Computed values

compound, symmetry, system, functional, remark, result
rock-salt magnesium sulfide, -, "point defect As_S, 3.7% As doping", DFT-HSE06, -, net magnetic moment of the simulation cell (spin only) 1 Bohr magnetons; max. atomic spin moment ms 0.309 Bohr magnetons
orthorhombic hafnium zirconium tin oxide (Hf₂ZrSnO₈), Pmmm, "point defect V_O (q = 0) (next to 2 Hf and 1 Zr), 24-site supercell", DFT-PBEsol, doubtful, net magnetic moment of the simulation cell (spin only) 0.211 Bohr magnetons; max. atomic spin moment ms 0.022 Bohr magnetons
trigonal ordered Mg₀.₅Zn₀.₅Se, P3m1, "point defect Cu_Zn, substituted fraction x = 1/9", DFT-r2SCAN, -, net magnetic moment of the simulation cell (spin only) 1 Bohr magnetons; max. atomic spin moment ms 0.348 Bohr magnetons
hexagonal K₅AuPAs, P6₃mc, "point defect V_Au (q = 0), 32-site supercell", DFT (LDA), -, net magnetic moment of the simulation cell (spin only) 0.991 Bohr magnetons; max. atomic spin moment ms 0.142 Bohr magnetons
orthorhombic barium titanate, -, "point defect V_Ti (q = 0), 30-atom supercell at +2.4% (001) epitaxial strain", DFT (LDA), -, net magnetic moment of the simulation cell (spin only) 3.968 Bohr magnetons; max. atomic spin moment ms 0.338 Bohr magnetons
rhombohedral Ba₂CuO₂Br, R-3m, "point defect V_Ba (q = 0), 24-site supercell", DFT-PBEsol, -, net magnetic moment of the simulation cell (spin only) 2 Bohr magnetons; max. atomic spin moment ms 0.269 Bohr magnetons
orthorhombic ordered In₀.₅Al₀.₅As₀.₂₅Sb₀.₇₅, Pmm2, "point defect Ti_In (next to 2 As and 2 Sb), substituted fraction x = 1/8", DFT-PBEsol, -, net magnetic moment of the simulation cell (spin only) 0.980 Bohr magnetons; max. atomic spin moment ms 0.768 Bohr magnetons
monoclinic ordered BaZr₀.₅Ti₀.₅O₃, Cm, "point defect V_O (q = 0) (next to 1 Ti), 30-site supercell", DFT-r2SCAN, "doubtful: the moment doesn't fit the electron count, so bands are partly filled on this k-mesh", net magnetic moment of the simulation cell (spin only) 1.876 Bohr magnetons; max. atomic spin moment ms 0.307 Bohr magnetons
tetragonal ordered Ge₂.₅Si₀.₅N₄, I-4, "point defect Cuᵢ (q = 0), 28-site supercell", DFT-PBEsol, "doubtful: the moment doesn't fit the electron count, so bands are partly filled on this k-mesh", net magnetic moment of the simulation cell (spin only) 0.778 Bohr magnetons; max. atomic spin moment ms 0.124 Bohr magnetons
rhombohedral GeBi₂Se₄, R3m, "point defect Li_Ge, substituted fraction x = 1/4", r2SCANh, doubtful, net magnetic moment of the simulation cell (spin only) 0.245 Bohr magnetons; max. atomic spin moment ms 0.048 Bohr magnetons
trigonal ordered Sn₀.₂₅Ge₀.₆₂₅Si₀.₁₂₅, P3m1, "point defect In_Sn (next to 1 Ge and 3 Si), 25% In doping", B3LYP, doubtful: the smearing may have much effect on the result, net magnetic moment of the simulation cell (spin only) 0.129 Bohr magnetons; max. atomic spin moment ms 0.038 Bohr magnetons
orthorhombic tin hafnium oxide (SnHfO₄), Cmmm, "point defect V_Sn (q = 0), 24-site supercell", DFT-r2SCAN, -, net magnetic moment of the simulation cell (spin only) 4 Bohr magnetons; max. atomic spin moment ms 0.690 Bohr magnetons
post-perovskite calcium iridate, -, "point defect V_O (q = 0) (4-fold site), 30-site supercell", DFT-PBE, doubtful, net magnetic moment of the simulation cell (spin only) 2.436 Bohr magnetons
trigonal K₄PtGeF₁₂, P-3m1, "point defect V_K (q = 0) (site 2 of 2), 36-site supercell", DFT-PBEsol, -, net magnetic moment of the simulation cell (spin only) 1 Bohr magnetons; max. atomic spin moment ms 0.276 Bohr magnetons
monoclinic hafnium vanadium oxide (HfVO₄), P2₁, "point defect Liᵢ (q = 0), 24-site supercell", DFT-r2SCAN, -, net magnetic moment of the simulation cell (spin only) 5 Bohr magnetons; max. atomic spin moment ms 1.148 Bohr magnetons
monoclinic hafnium oxide, P2₁/c, "point defect N_O (3-fold site), 6.25% N doping", DFT-PBEsol, -, net magnetic moment of the simulation cell (spin only) 0.999 Bohr magnetons
monoclinic titanium orthosilicate, P2/c, "point defect N_O (next to 2 Si and 1 Ti), 4.17% N doping", DFT-PBEsol, -, net magnetic moment of the simulation cell (spin only) 1 Bohr magnetons; max. atomic spin moment ms 0.528 Bohr magnetons
trigonal ordered WS₁.₅Se₀.₅, P3m1, "point defect Bi_W (next to 6 S), substituted fraction x = 1/8", r2SCAN+rVV10, doubtful, net magnetic moment of the simulation cell (spin only) 0.166 Bohr magnetons; max. atomic spin moment ms 0.042 Bohr magnetons
tetragonal ordered MgSn₀.₅Si₀.₅N₂, I-4, "point defect Mg_Si (q = 0), 32-site supercell", PW91, "doubtful: a missing or small moment may come from starting with too little spin, or none", net magnetic moment of the simulation cell (spin only) 0.000 Bohr magnetons; max. atomic spin moment ms 0.000 Bohr magnetons
trigonal ordered GaTe₀.₇₅Se₀.₂₅, P3m1, "point defect Ga_Te (q = 0) (site 2 of 3), 32-site supercell", DFT (LDA), "doubtful: the moment doesn't fit the electron count, so bands are partly filled on this k-mesh", net magnetic moment of the simulation cell (spin only) 0.556 Bohr magnetons; max. atomic spin moment ms 0.100 Bohr magnetons
trigonal Ge₂Si, P3m1, "point defect V_Ge (q = 0) (site 8 of 8), 36-site supercell", DFT-PBE, -, net magnetic moment of the simulation cell (spin only) 0.087 Bohr magnetons; max. atomic spin moment ms 0.009 Bohr magnetons
alpha-lithium nitride, -, "point defect Pt_Li (2-fold site), +1% (0001) epitaxial strain, dopant fraction 1/24", DFT-PBEsol, -, net magnetic moment of the simulation cell (spin only) 1 Bohr magnetons; max. atomic spin moment ms 0.383 Bohr magnetons
spinel cadmium gallate, Fd-3m, "point defect V_Ga (q = 0), 28-site supercell", DFT-PBEsol, -, net magnetic moment of the simulation cell (spin only) 3 Bohr magnetons; max. atomic spin moment ms 0.373 Bohr magnetons
rhombohedral lithium bismuth sulfide (Li₃BiS₃), R3c, "point defect Pb_Bi, 25% Pb doping", DFT-PBEsol, -, net magnetic moment of the simulation cell (spin only) 0.926 Bohr magnetons; max. atomic spin moment ms 0.101 Bohr magnetons
trigonal ordered AlSe₀.₇₅S₀.₂₅, P3m1, "point defect As_S, substituted fraction x = 1/4", DFT (LDA), doubtful, net magnetic moment of the simulation cell (spin only) 0.436 Bohr magnetons; max. atomic spin moment ms 0.071 Bohr magnetons
trigonal ordered Mg₀.₅Zn₀.₅O, P3m1, "point defect Cu_Zn (site 3 of 4), substituted fraction x = 1/12", PBE+D3(BJ), -, net magnetic moment of the simulation cell (spin only) 1 Bohr magnetons; max. atomic spin moment ms 0.602 Bohr magnetons
monoclinic ordered Ge₀.₅Si₀.₅O₂, P2₁, "point defect N_O (site 1 of 4), substituted fraction x = 1/16", DFT-PBEsol, -, net magnetic moment of the simulation cell (spin only) 1 Bohr magnetons; max. atomic spin moment ms 0.534 Bohr magnetons
calcite CaCO3, R-3c, "Cu substituting for Ca, 25% Cu", DFT-r2SCAN, -, net magnetic moment of the simulation cell (spin only) 1 Bohr magnetons; max. atomic spin moment ms 0.696 Bohr magnetons
rhombohedral scandium aluminum nitride (ScAl₅N₆), R3, "point defect C_N (site 4 of 4), substituted fraction x = 1/12", DFT-r2SCAN, -, net magnetic moment of the simulation cell (spin only) 1 Bohr magnetons; max. atomic spin moment ms 0.273 Bohr magnetons
Al4Ga2Te3Se3, -, "Pb substituting for Ga (next to 1 Al and 3 Se) in a sheet, 25% Pb", DFT (LDA), doubtful, net magnetic moment of the simulation cell (spin only) 0.000 Bohr magnetons; max. atomic spin moment ms 0.000 Bohr magnetons
monoclinic yttrium scandium indium nitride (YScInN₃), Cm, "point defect C_N (site 2 of 6), substituted fraction x = 1/12", DFT-r2SCAN, -, net magnetic moment of the simulation cell (spin only) 1.001 Bohr magnetons; max. atomic spin moment ms 0.270 Bohr magnetons
trigonal Y₃ScIn₄Al₄N₁₂, P3m1, "point defect C_N (site 4 of 6), substituted fraction x = 1/12", LAK, doubtful, net magnetic moment of the simulation cell (spin only) 1 Bohr magnetons